First-principles data

According to r2SCAN-L, cubic MnRhPtIn in F-43m has a formation energy of -0.46 eV/atom.

According to PBEsol, rhombohedral YNb<sub>3</sub>Al<sub>8</sub> in R3m (remark: without LO-TO splitting) has a highest zone-center phonon of 522 cm-1.